Simulation summary

Within optB86b-vdW, the point defect Cu_{Pd} in PdTeI in No. 131 (substitution level 1/8) is found to have a N(E) within ~0.4 eV of EF of 0.491 states/eV per atom.

Mo6SnSe8 in R-3 was studied in DFT-PBEsol, where its N(E) within ~0.4 eV of EF equals 0.485 states/eV per atom.

Within DFT (LDA), LaYAsSb in No. 160 is found to have a N(E) within ~0.4 eV of EF of 0.179 states/eV per atom.

A neutral Pt vacancy (site 3 of 4) in Ca2ScPt7P3 in I-4m2 (26-atom cell) was studied in DFT-PBEsol, where its N(E) within ~0.4 eV of EF equals 0.344 states/eV per atom.

The neutral point defect Ag_{La} in La2AgBi in No. 123 (32 atoms/cell) was studied in r2SCAN+SOC, where its N(E) within ~0.4 eV of EF equals 0.773 states/eV per atom.

Within r2SCAN+rVV10, the neutral point defect N_{i} in Li2IrSi3 in No. 194 (36 atoms/cell) is found to have a N(E) within ~0.4 eV of EF of 0.249 states/eV per atom.

Within DFT-r2SCAN, the point defect Sc_{Ti} in TiVAl2 in No. 123 (substitution level 1/9) is found to have a N(E) within ~0.4 eV of EF of 0.700 states/eV per atom.

Within DFT-r2SCAN, the point defect Mg_{Zn} (site 1 of 3) in TiNi3Zn2 in No. 164 (substitution level 1/12) is found to have a N(E) within ~0.4 eV of EF of 0.665 states/eV per atom.